DFT results

According to vdW-DF-cx+SOC, TiSnS3Se [Cm, monoclinic] has a DOS within ~0.2 eV of E_F of 0.215 states/eV per atom.